DFT results

crystal, space group, case, theory, remark, result
AlB2-type scandium diboride, P6/mmm, "point defect Ba_Sc, 1 in 8", vdW-DF3-opt1, doubtful: it includes the strain energy of another functional's geometry, substitution energy E_sub 7.08 eV
skutterudite iridium triarsenide, -, "point defect Co_Ir, 1 in 8", B3LYP, -, calculated maximum gap around the Fermi energy 0.850 eV; calculated E_gap (HOMO-LUMO) 0.850 eV
Rh2AgGa2, P4/mbm, "neutral Ag vacancy, 30-atom cell", r2SCAN, -, mean outward NN displacement Δr around the defect -0.174 Å; max. displacement of host atoms 1.385 Å
FeWO4Cl, P4/nmm, "ultrathin sheet, 1 layer", HSE06, not the ground state, IP 9.18 eV